Calculations on AsH3 on the bare (101) surface of anatase TiO2 (associative (non-dissociative) adsorption at 0.86 nm⁻²) with r2SCAN+rVV10 yield a closest bonding distance of adsorbate As to surface Ti of 2.90 Å and a largest change in As-H bond length on adsorption of -0.015 Å. Calculations on AsH3 adsorbed on the clean C54 TiSi2(001) surface (associative (non-dissociative) adsorption at 0.64 nm⁻²) with rev-vdW-DF2 (remark: the thin slab distorts; the surface is metastable, as it has a lower form; at best metastable, as a reacted form is lower in r2SCAN+rVV10) yield a closest bonding distance of adsorbate As to surface Ti of 2.68 Å.